DFT results

Crystal & Case & Functional & Remark & Bader charge of Ta (ground state) [e] & Bader charge of Ta (with the core hole, counting its charge) [e] \\
\hline
bare Ta(110) & surface Ta atom (bonded to H and 10 Ta, and to C and Cl of the adsorbate; 0.1 Å above the adsorbate-free surface's top heavy atom) beside reacted AlMe2Cl (split into C2H5Al (on Ta), H (on Ta) and Cl (on Ta)), coverage 0.81 per nm² & r²SCAN on r²SCAN+rVV10 geometries & other products may be lower & 0.57 & -0.12 \\